Calculated properties

| Compound | Case | Theory | Remark | Result |
|---|---|---|---|---|
| hydrogen-terminated germanium (110) with one Ge-H bond per top-layer atom | etch step (*Ge)(*GeH)2GeH + HF(g) → (*GeH)2GeHF + *GeH (HF breaking the Ge-Ge back bond), in-plane cell area of 1.36 nm² | rev-vdW-DF2//r2SCAN+rVV10 | r2SCAN+rVV10 missed its lab check on barriers | barrier height ΔE‡ above the adsorbed pre-reaction complex 1.59 eV; transition state energy E$_{TS}$ referenced to the free reactants 1.46 eV; E$_{a}$ (reverse) 1.28 eV |
| 2×1-reconstructed Si(001) with all other surface sites terminated by Cl | reaction SbH3(g) → SbH2* + H* (dissociative adsorption) at the two atoms of one dimer (bare Si and bare Si), simulation cell of area 2.36 nm² | rev-vdW-DF2//r2SCAN+rVV10 | r2SCAN+rVV10 missed its lab check on barriers | intrinsic activation energy (adsorbed state to transition state) 0.42 eV; transition state energy E$_{TS}$ referenced to the non-interacting reactants -0.64 eV; E$_{a}$ (reverse) 1.98 eV |
| β-phase Si$_{3}$N$_{4}$(0001) with surface group densities of 6.0 nm⁻² (NH$_{2}$) and 6.0 nm⁻² (NH) | reaction N-H* + HfCp(NMe2)3 → N-Hf(C5H5)(NMe2)2* + HNMe2 (first ligand exchange), surface supercell of 1.50 nm² | HSE06-D3(BJ)//r2SCAN+rVV10 | r2SCAN+rVV10 missed its lab check on barriers | ΔE‡ (from the adsorbed state) 1.16 eV; relative energy of the transition state (zero = separated reactants) 0.23 eV; reverse activation barrier measured from the adsorbed final state 0.30 eV |
| α-AlF3(01-12) at its fivefold site | ligand transfer F* + SiHCl(CH3)2 → Cl* + SiHF(CH3)2, which hands Cl to a top Al atom (originally bonded to 5 F), 1.92 nm² cell | r2SCAN+rVV10 | this method missed its lab check on barriers | barrier height measured from the adsorbed state 0.60 eV; apparent activation barrier relative to the separated reactants -0.51 eV; reverse reaction barrier with the products still adsorbed 0.44 eV |
| a-SiO$_{2}$ with an OH site density of 4.1 sites/nm² | reaction C3H9OSi* + H* → C3H10OSi at a full inhibitor layer of hexamethyldisilazane (bound by SiMe3(NHSiMe3) + H* → SiC3H9* + SiC3H11N; 2.8 per nm²), supercell area of 1.45 nm² | rev-vdW-DF2//r2SCAN+rVV10 | r2SCAN+rVV10 missed its lab check on layers' densities and losses; a lower path may exist; an unconfirmed saddle; one patch of a glass that a learned potential made; the slab has a lower form | energy barrier to reaction 1.40 eV |
| amorphous HfAl2O5 | reaction Hf-O + H2O → Hf-OH + H-O of one molecule with one Hf-O bond, at one 2.07 Å bond picked for a low transition state, with the attacked Hf bonded to 7 O, and the leaving O to 2 Al and 1 Hf at angles of 103° and 104° to the bond | PBE0-D3(BJ) on r2SCAN+rVV10 geometries | barely checked against measurements; a learned potential made the glass; other bonds change too; probably about 0.2 eV too low, to judge by coupled cluster on molecules; the search is unsure in glasses with a metal; the attacked bond doesn't fully break | E$_{act}$ with respect to the molecule's most favorable state next to the bond 0.40 eV |
| Ir(111) with 3.9×10¹⁴ Br/cm² on its terrace | etch step *IrBr + *Br → IrBr2(g) (the Ir is an adatom, and takes Br from the terrace), cell area 1.02 nm² | rev-vdW-DF2//r2SCAN+rVV10 | not checked against measurements; its electronic state is in doubt | kinetic barrier 0.04 eV; reverse reaction barrier with the products still adsorbed 0.15 eV |
| bare W(110) | reaction MeSH → CH3S* + H* (by C-H scission; MeSH = methanethiol), 1.13 nm² cell | rev-vdW-DF2//r2SCAN+rVV10 | r2SCAN+rVV10 missed its lab check on barriers | barrier height measured from the adsorbed state 0.74 eV; ΔE$_{TS}$ (vs. separated reactants) -0.90 eV |
| fluorinated wurtzite ZnO(10-10) with 11.9 F/nm² | ligand transfer F* + Si(CH3)3(NMe2) → NMe2* + SiF(CH3)3, which hands NMe2 to a top Zn atom (originally bonded to 4 F and 1 O), cell area 1.34 nm² | rev-vdW-DF2//r2SCAN+rVV10 | r2SCAN+rVV10 missed its lab check on barriers; a higher saddle may lie on the way; a spin crossing wasn't calculated; the barrier may be largely the molecule's release from another site; the path was followed in a higher electronic state; the surface is metastable, as it has a lower form | barrier height measured from the adsorbed state 1.52 eV; apparent activation barrier relative to the separated reactants 0.07 eV |
| AlN(0001), with NH2 on three in four of the top Al atoms and NH3 on the rest | reaction N-H* + Hf(NO3)4 → N-Hf(NO3)3* + HNO3, 1.00 nm² cell | r2SCAN+rVV10 | this method missed its lab check on barriers; a higher saddle may lie on the way; the adsorbed molecule has a nearly broken bond; the polar slab has an unscreened field | barrier height measured from the adsorbed state 1.90 eV |
| aminated monoclinic HfO$_{2}$ (001), bearing 3.8 bridging NH$_{2}$ per nm² and 3.8 bridging OH per nm² | etch step *Hf + *OH + HCl(g) + H2O(g) → *Hf-Cl + H2O(g) + H2O(g) (HCl turning OH into H2O, with H2O as the proton's relay), cell area 1.06 nm² | rev-vdW-DF2//r2SCAN+rVV10 | not checked against measurements; a barrierless path may exist; the surface is metastable, as it has a lower form | barrier height measured from the adsorbed state 0.04 eV; apparent activation barrier relative to the separated reactants -0.68 eV |
| amorphous Zn2SiO4 | reaction Si-O + HF → Si-F + H-O of one molecule with one Si-O bond, at one 1.64 Å bond picked for a low transition state, with the attacked Si bonded to 4 O, and the leaving O to 1 Si and 2 Zn at angles of 108° and 125° to the bond | PBE0-D3(BJ) on r2SCAN+rVV10 geometries | barely checked against measurements; a learned potential made the glass; other bonds change too; probably about 0.2 eV too low, to judge by coupled cluster on molecules; the search is unsure in glasses with a metal; the molecule is no longer intact at the start; a higher saddle may lie on the way | E$_{act}$ with respect to the molecule's most favorable state next to the bond 0.64 eV |
| adsorbate-free Si(001)-(2×1) | reaction GeH4(g) → GeH3* + H* (dissociative adsorption; GeH3 goes to the Ga atom and H to the Si atom) at the two atoms of one dimer (bare Si and bare Ga), surface supercell of 2.36 nm² | r2SCAN+rVV10 | this method missed its lab check on barriers | ΔE‡ (from the adsorbed state) 0.57 eV; relative energy of the transition state (zero = separated reactants) 0.17 eV; energy barrier of the reverse step 1.79 eV; overall energy barrier (largest rise from any state to a later one) 0.57 eV |
| a-Ta$_{2}$O$_{5}$ with an OH site density of 4.7 sites/nm² | reaction O-[C3H9Si]* + Ru(EtCp)2 → O-Ru(EtCp)* + [C3H9Si]EtCp (Ru(EtCp)2 = bis(ethylcyclopentadienyl)ruthenium) at a full inhibitor layer of (dimethylamino)trimethylsilane (bound by SiMe3(NMe2) + H* → SiC3H9* + C2H7N; 3.9 per nm²), less one molecule per cell,, supercell area of 1.27 nm² | ωB97M-V//r2SCAN+rVV10 | not checked against measurements; a higher saddle may lie on the way; crowded by its periodic images; from a constrained structure, not a true saddle; one patch of a glass that a learned potential made; the slab has a lower form | barrier height measured from the adsorbed state 3.10 eV |
| hydroxylated m-ZrO$_{2}$(-111) surface (4.5 bridging OH/nm²) | reaction O-H* + Ru(dmbd)(CO)3 → O-Ru(CO)3(dmbd·H)* (Ru(dmbd)(CO)3 = tricarbonyl(2,3-dimethylbutadiene)ruthenium), supercell area of 1.33 nm² | rev-vdW-DF2//r2SCAN+rVV10 | r2SCAN+rVV10 missed its lab check on barriers; a higher saddle may lie on the way; a lower path may exist | barrier height measured from the adsorbed state 1.58 eV; ΔE$_{TS}$ (vs. separated reactants) 0.85 eV |
| Hf$_{2}$Si$_{2}$O$_{5}$N$_{2}$ in non-crystalline form | reaction Si-O + H2O → Si-OH + H-O of one molecule with one Si-O bond, scission of a representative 1.7 Å Si–O bond, attacked Si attached to 3 O and 1 N, leaving-group O to 2 Si and 1 Hf at 121° and 127° relative to the scissile bond | r2SCAN on r2SCAN+rVV10 geometries | barely checked against measurements; a learned potential made the glass; other bonds change too; probably about 0.2 eV too low, to judge by coupled cluster on molecules; the search is unsure in glasses with a metal; includes the molecule's move from another atom, where it may react more easily | E$_{act}$ with respect to the molecule's most favorable state next to the bond 2.03 eV |